| Compound | Case | Functional | Remark | Lowest segregation energy, referenced to a substitutional site in bulk CuAl2 (negative values favour segregation) [eV] |
|---|---|---|---|---|
| W occupying a Cu site at the coincidence-site-lattice Σ5 (310)[001] symmetric tilt boundary in θ-CuAl2 | one solute atom per 0.91 nm² | RPBE | not checked against measurements; the solute relaxes over 1 Å off that site | -0.19 |